Calculated properties

Crystal; System; Theory; Remark; Result
orthorhombic indium vanadate (001)/tin selenide (100) (Pnma) heterojunction; -; r2SCAN+rVV10 with HSE06 band edges; -; "valence offset (film less substrate) -2.80 eV; conduction offset (film less substrate) 0.87 eV"
cubic SiC₂N₄(111)/trigonal thulium oxysulfide (0001) heterojunction; -; r2SCAN+rVV10 with HSE06 band edges; 4f levels left out; "valence offset (film less substrate) -0.42 eV; conduction offset (film less substrate) 1.01 eV"
alumina–largely disordered Ni₃Sr interface, with 2 O/nm² at the interface; -; r2SCAN with HSE06 band edges; "a learned potential made the glass; doubtful"; hole barrier 4.827 eV
ML zirconium disulfide contacted by arsenic(0001); -; r2SCAN+rVV10 with HSE06 band edges; this method failed a lab check: a barrier's change between two contacts, against spectra; "electron barrier 0.277 eV; hole barrier 1.709 eV"
hafnium oxide–crystalline Ti₃V interface; -; r²SCAN; "a learned potential made the glass; this method failed its lab check"; effective work function 3.518 eV
tetragonal BaAu₂O₄(100)/wurtz-stannite Cu₂HgSiSe₄(110) interface; -; r2SCAN+rVV10; -; "work of separation 1.20 J/m²; shortest distance across 1.86 Å; interface dipole 0.01 eV"
tetragonal zirconia(101)/α-Al(111) interface; -; r2SCAN+rVV10; "it rests on a soft mode; this method missed its lab check"; static permittivity of the film along the normal 48.6
bilayer with PtSSe on top of hafnium disulfide; -; r2SCAN+rVV10 with HSE06 band edges; -; electron barrier from the lower sheet into the upper 0.924 eV
Pm-3m NbIr3(100) on Fm-3m Au(100); -; r2SCAN+rVV10; -; "work of separation 4.03 J/m²; shortest distance across 2.72 Å; contact potential -0.09 eV"
Zr₅P₂Se₄ bilayer; -; r2SCAN+rVV10; -; "normal stiffness 55.2 GPa/nm; shear stiffness 16.7 GPa/nm; gap between the layers' outermost nuclei 3.015 Å"
Pm-3m RuAl(100) on Pnma SrHfO3(010); -; r2SCAN+rVV10; this method failed a lab check: work of separation; work of separation 2.97 J/m²
cubic zirconia(111)/orthorhombic ruthenium diarsenide (010) heterojunction; -; r2SCAN+rVV10 with HSE06 band edges; -; "valence offset (film less substrate) -2.10 eV; conduction offset (film less substrate) 1.90 eV"
Te substituting for Si at the TiN(001)/Si(001) interface; 1.35 x 10^14 cm^-2; HSE06; "the reference site may not be converged; a lone dopant may differ; an idealized interface; the same calculation in r2SCAN failed its lab check"; segregation energy (from the interior of Si) -3.12 eV
PtSi(001)/Si(001) interface with interstitial F; 0.84 x 10^14 cm^-2; r²SCAN; "another sort of site lies lower; an idealized interface; this method failed its lab check"; "energy relative to the main interface site (as an interstitial, in the interior of Si) 2.02 eV; energy relative to the main interface site (as an interstitial, in the interface) 0.00 eV; energy relative to the main interface site (as an interstitial, in the interior of PtSi) 2.81 eV; energy relative to the main interface site (in place of Pt, in the interior of PtSi) 1.65 eV"
junction between In₀.₀₆₂₅Al₀.₆₈₇₅Ga₀.₂₅Sb and gallium antimonide, (110) orientation, at the in-plane lattice constant of InAs; -; HSE06 + SOC; -; "electron barrier from the first layer into the second -0.333 eV; hole barrier from the first layer into the second -0.254 eV; computed first layer's gap 1.206 eV; computed second layer's gap 0.619 eV"
tetragonal thorium oxyselenide (001)/cubic barium oxide (100) heterojunction; -; r2SCAN+rVV10 with HSE06 band edges; -; "valence offset (film less substrate) -0.54 eV; conduction offset (film less substrate) -2.45 eV"
sulfur in hexagonal close-packed cobalt at 700 K; -; r²SCAN; -; "free energy of segregation to grain boundaries -0.162 eV; segregation energy at the deepest site -0.606 eV; volume added per dissolved atom 2.096 Å³"
I4/mmm SrGa4(112) on R3m RbIO3(11-20); -; r2SCAN+rVV10 with HSE06 band edges; this method failed a lab check: a barrier's change between two metals on one substrate; "electron barrier 0.62 eV; hole barrier 2.97 eV"
hexagonal tungsten mononitride (0001)/rhombohedral aluminum fluoride (10-11) interface; -; r2SCAN+rVV10; this method failed a lab check: work of separation; work of separation 1.41 J/m²
junction between In₀.₆₈₇₅Al₀.₃₁₂₅As and Al₀.₈₇₅Ga₀.₁₂₅As₀.₆₈₇₅Sb₀.₃₁₂₅, (001) orientation, at the in-plane lattice constant of InP; -; HSE06 + SOC; -; "electron barrier from the first layer into the second 0.581 eV; hole barrier from the first layer into the second -0.063 eV; computed first layer's gap 1.003 eV; computed second layer's gap 1.521 eV"
crystalline Ti3WN4 on amorphous Al2O3; -; r2SCAN with HSE06 band edges; "a learned potential made the glass; doubtful"; hole barrier 4.944 eV
cubic iron(100)/rock-salt indium monotelluride (100) interface; -; r2SCAN+rVV10; -; "work of separation 1.67 J/m²; shortest distance across 2.62 Å; contact potential -0.44 eV"
F-43m TiCoSb(110) on Fm-3m KCl(100); -; r2SCAN+rVV10 with HSE06 band edges; -; "valence offset (film less substrate) 4.88 eV; conduction offset (film less substrate) -0.31 eV"
junction between In₀.₁₂₅Al₀.₈₇₅As and Al₀.₅₆₂₅Ga₀.₄₃₇₅As₀.₉₃₇₅Sb₀.₀₆₂₅, (001) orientation, at the in-plane lattice constant of GaAs; -; HSE06 + SOC; -; "electron barrier from the first layer into the second 0.181 eV; hole barrier from the first layer into the second -0.266 eV; computed first layer's gap 1.869 eV; computed second layer's gap 1.784 eV"